Simulation summary

GaCuNiMg in No. 216 / r2SCAN meta-GGA / partial DOS of Ni 3d states at E_F per eV and Ni atom: 0.56 / partial DOS of Cu 3d states at E_F per eV and Cu atom: 0.090 / partial DOS of Ga 4s states at E_F per eV and Ga atom: 0.067 / partial DOS of Ga 4p states at E_F per eV and Ga atom: 0.46
Ga2MnSc3 in No. 65 / r2SCAN meta-GGA / partial DOS of Sc 3d states at E_F per eV and Sc atom: 0.83 / partial DOS of Mn 3d states at E_F per eV and Mn atom: 0.89 / partial DOS of Ga 4s states at E_F per eV and Ga atom: 0.017 / partial DOS of Ga 4p states at E_F per eV and Ga atom: 0.27